1. (100) AlZnCa surface [#44], 4.5 Å film: DFT (r2SCAN) surface energy γ 1.02 J m-2
2. Ni2Co5Fe7 [#123]: PET-OMat-S (machine-learned potential) Voigt–Reuss–Hill shear modulus 50.29 GPa, polycrystalline Young's modulus (Hill) 136.9 GPa, elastic constant C11 184.3 GPa, elastic constant C12 146.6 GPa, elastic constant C13 158.6 GPa, elastic constant C33 182.3 GPa
3. (10-11) Mn2Te3 surface [#193], 8.1 Å film: DFT-PBEsol total magnetic moment per atom 1.30 μB/atom
4. Co2AgAl [P-6m2]: hybrid DFT (HSE06) mean density of states in a window of roughly ±0.2 eV centred on EF 0.323 states/eV per atom, spin polarisation in the vicinity of the Fermi level -17.97 %, largest local magnetic moment (spin contribution) 1.917 Bohr magnetons
5. ReMo3S7Te [#6], neutral vacant sulfur site (Vac_{S}) (site 6 of 7), 24-atom cell: r2SCAN+rVV10 average outward movement of the atoms coordinating the defect site -0.024 Å, maximum displacement of a host atom from its unrelaxed position 0.047 Å
6. Ni3Co3V [#176]: DFT (r2SCAN) (remark: doubtful) heat of formation -0.09 eV/atom
7. In7GaPAs7 [P1], neutral In vacancy (site 3 of 7), 32-atom cell, from the pure elements: r2SCAN+rVV10 (remark: doubtful: it includes the strain energy of another functional's geometry) formation energy 3.73 eV
8. ZrYGe, (100) thin film, about 8 Å thick (on the ordered crystal's own axes), with Dy for the outermost Y: DFT-PBEsol total magnetic moment per atom 0.84 μB/atom
9. Mo2CaGe2C [#123]: hybrid DFT (HSE06) mean density of states in a window of roughly ±0.4 eV centred on EF 0.293 states/eV per atom
10. InBi3Se6 [#36], gallium substitutional on indium (Ga_{In}), 1 in 4: DFT (r2SCAN) substitution energy E_sub -0.10 eV
11. lautite (CuAsS), iron substitutional on copper (Fe_{Cu}), 1 in 8: WC (remark: doubtful: it includes the strain energy of another functional's geometry) substitution energy E_sub 0.43 eV
12. Al3Au2IrZrHf2 [#38], neutral vacant zirconium site (Vac_{Zr}), 36-atom cell: vdW-DF-C09 mean density of states in a window of roughly ±0.4 eV centred on EF 0.594 states/eV per atom
13. Sn3PtS5Se3 [P3m1]: r2SCAN+D3(BJ) (remark: doubtful: two programs disagree under rev-vdW-DF2) c 23.59 Å
14. (110) VNb3 surface [#225], 9.1 Å film: PET-MAD-S 1.6 (machine-learned potential) surface energy γ 2.29 J m-2
15. (110) ordered HgS0.5Se0.5 surface [#122], 10.6 Å film: DFT (LDA) E_vac − E_VBM 5.48 eV
16. NbMoPd4 [Pmmm], (110) surface, 6.8 Å film: DFT-PBEsol computed energy gap 0.00 eV
17. ordered Mg0.5Cd0.5S0.75Se0.25 [#156], chlorine substitutional on sulfur (Cl_{S}) (site 2 of 3), 1 in 12: LAK (remark: doubtful: it includes the strain energy of another functional's geometry) substitution energy E_sub 1.42 eV
18. In3Au4Sb3Bi2 [#8], neutral antimony on the indium site (Sb_{In}) (site 1 of 3), 36-atom cell: TM mean density of states in a window of roughly ±0.4 eV centred on EF 0.387 states/eV per atom
19. Ti2Hf5C7 [#2]: r2SCAN+D3(BJ) mean density of states in a window of roughly ±0.4 eV centred on EF 0.135 states/eV per atom
20. VW3S6Se2 [#44], phosphorus substitutional on sulfur (P_{S}) (next to 3 W), 1 in 12: r2SCAN+D3(BJ) unit-cell edge length a 3.216 Å, b lattice parameter 24.59 Å, c 5.563 Å, ⟨d⟩ from the doped site to its 3 NNs 2.395 Å, relative change in mean atomic volume -0.139 %
21. AlGa2P3 [#119]: DFT-PBEsol cell volume per atom 20.2 A^3/atom
22. InTiHfN [#164]: optB88-vdW (remark: doubtful: it includes the strain energy of another functional's geometry) heat of formation -1.17 eV/atom
23. VMoS3Se [#25]: DFT (r2SCAN) mean density of states in a window of roughly ±0.4 eV centred on EF 0.500 states/eV per atom
24. LuCoH3 [Cmcm], neutral Co vacancy, 30-atom cell: r2SCAN+rVV10 mean density of states in a window of roughly ±0.4 eV centred on EF 0.171 states/eV per atom, spin polarisation in the vicinity of the Fermi level 34.23 %, total spin moment ms of the cell 5.048 Bohr magnetons, largest local magnetic moment (spin contribution) 1.194 Bohr magnetons
25. MoP2 [#36], titanium substitutional on molybdenum (Ti_{Mo}), 1 in 12: r2SCAN+SOC mean density of states in a window of roughly ±0.4 eV centred on EF 0.210 states/eV per atom
26. VMgO3 [#63]: AM05 largest local magnetic moment (spin contribution) 0.978 Bohr magnetons
27. Mo2Ta3 [#139]: hybrid DFT (HSE06) mean density of states in a window of roughly ±0.4 eV centred on EF 0.735 states/eV per atom
28. WSnAl2O8 [#8], bismuth substitutional on tin (Bi_{Sn}), 1 in 4: mBEEF (remark: doubtful: it includes the strain energy of another functional's geometry) substitution energy E_sub 3.10 eV
29. PtY2Si3 [#69], neutral vacant yttrium site (Vac_{Y}) (next to 4 Pt and 8 Si), 24-atom cell: OFR2 mean density of states in a window of roughly ±0.4 eV centred on EF 0.331 states/eV per atom
30. NiAu [P4/nmm], (001) surface, 20.8 Å film: optPBE-vdW mean density of states in a window of roughly ±0.2 eV centred on EF 1.028 states/eV per atom, spin polarisation in the vicinity of the Fermi level -59.62 %, largest local magnetic moment (spin contribution) 0.504 Bohr magnetons
31. LaIrAuAl5 [Imm2], (010) surface, 11.0 Å film: mTASK E_vac − EF 3.62 eV
32. (001) AuYSi surface [#62], 15.4 Å film: hybrid DFT (HSE06) (remark: doubtful: it includes the strain energy of another functional's geometry) surface energy γ 1.69 J m-2